crystal  symmetry  method  remark  electron band mass [m0]
ordered Mo0.5W0.5SeTe  P-6m2  rVV10+SOC  -  0.57
Pb5SnTe6  C2/m  HISS  doubtful  0.14
ordered Mg0.25Hg0.75S0.5Te0.5  R3m  HISS  doubtful: the gap is so narrow that the bands may be inverted  0.07
ordered In1.5Al0.5O3  R3  HSE06 hybrid DFT  -  0.25
CsRbLiBi  P2_1/m  r2SCAN meta-GGA  -  0.17
ordered Cs0.5K0.5CdCl2Br  I4/mmm  rev-vdW-DF2  -  0.21
Sn3Pb2SeTe4  C2/m  r2SCAN meta-GGA  doubtful  0.15
LiGaC  F-43m  TM  -  0.29
ordered K0.5Na0.5MgAs  P4mm  DFT (PBEsol)  -  0.12
RbIBr  C2/m  r2SCAN meta-GGA  -  0.83
Rb2SrCdCl6  Fm-3m  PBEsol+D3(BJ)  -  0.37
AlPS4  I-4  r2SCAN+rVV10  -  0.77
YGaSe2  Pm  r2SCAN meta-GGA  -  0.45
K4OBrI  I4mm  DFT (PBEsol)  -  0.36
ordered AgIn0.5Ga0.5O2  P-3m1  mTASK  -  0.32
Sc2Al3N5  Imm2  TASK  -  0.85